{"compound": "YMgCu4", "space_group": "F-43m, cubic", "method": "revTPSS", "crystal density [g/cm³]": 6.73, "density of states at the Fermi level [per eV per atom]": 0.43}